{"formula": "thermal ALD of Mo on Mo(111) from MoCp(CO)2(NO), then HCOOH", "case": "doses: 10 Pa for 2 s then 100 Pa for 10 s, with 5 s purges", "xc": "a mean-field microkinetic model on rev-vdW-DF2 (worse than guessing on published processes)", "remark": "this model missed its lab check; the precursor already loosens a ligand as it lands; the model has no sink for the precursor's carbon, so any that stays limits growth; saturation is unsure, as dense layers rebuild the surface; self-limited growth, with solid MoO2 favoured", "net growth per cycle (GPC) of Mo at 200 °C [atoms/nm²]": 0.84}
{"formula": "thermal ALD of MoSi2 by sequential MoO2Cl2 and then Si3H8 exposures on Mo/Si-terminated tetragonal-phase MoSi2(110)", "case": "doses: 10 Pa for 2 s then 100 Pa for 10 s, with 5 s purges", "xc": "a mean-field microkinetic model on optB88-vdW//rev-vdW-DF2 (worse than guessing on published processes)", "remark": "this model missed its lab check; some by-products' volatility is assumed; no growth of MoSi2, with solid SiO2 favoured; that may be false, as this functional puts deposition too far uphill", "net growth per cycle (GPC) of Mo at 100 °C [atoms/nm²]": 0.00, "net growth per cycle (GPC) of Si at 100 °C [atoms/nm²]": 0.00, "net growth per cycle (GPC) of Mo at 300 °C [atoms/nm²]": 0.00, "net growth per cycle (GPC) of Si at 300 °C [atoms/nm²]": 0.00, "net growth per cycle (GPC) of Mo at 400 °C [atoms/nm²]": 0.00, "net growth per cycle (GPC) of Si at 400 °C [atoms/nm²]": 0.00}